First-principles data

formula	space group	method	remark	result
K3CdF6	P21/c	HSE06	-	calculated smallest direct band-gap energy Eg,dir 0.62 eV
C15H15ClO6	P21	HSE06	-	calculated smallest direct band-gap energy Eg,dir 5.30 eV; calculated energy gap including spin-orbit interaction 5.29 eV
Tl9GdTe6	I4/m	HSE06	-	calculated smallest direct band-gap energy Eg,dir 1.04 eV
ordered LiHf0.5Ti0.5PtGa	P-4m2	HSE06	-	calculated smallest direct band-gap energy Eg,dir 2.01 eV; calculated energy gap including spin-orbit interaction 1.70 eV; calculated smallest same-k valence-to-conduction gap with SOC 1.92 eV
LaTiSi2O7	C2	HSE06	-	calculated smallest direct band-gap energy Eg,dir 3.31 eV
RbPuOsO6	Imma	HSE06	-	calculated smallest direct band-gap energy Eg,dir 0.90 eV
KBa2PaS5	Immm	HSE06	-	calculated smallest direct band-gap energy Eg,dir 2.62 eV; calculated energy gap including spin-orbit interaction 2.40 eV; calculated smallest same-k valence-to-conduction gap with SOC 2.49 eV
PrTm3S6	P2_1/m	HSE06	4f levels left out	calculated smallest direct band-gap energy Eg,dir 1.77 eV
LiAgPuBr6	P-31c	HSE06	-	calculated smallest direct band-gap energy Eg,dir 1.58 eV
Rb2PaUSe6	Fm-3m	HSE06	-	calculated smallest direct band-gap energy Eg,dir 1.05 eV
Cs2TlSn2Br7	I4/mmm	HSE06	-	calculated smallest direct band-gap energy Eg,dir 1.44 eV; calculated energy gap including spin-orbit interaction 1.21 eV; calculated smallest same-k valence-to-conduction gap with SOC 1.21 eV
C16H14Cu2I2S2	P-1	HSE06	-	calculated smallest direct band-gap energy Eg,dir 3.74 eV; calculated energy gap including spin-orbit interaction 3.56 eV; calculated smallest same-k valence-to-conduction gap with SOC 3.61 eV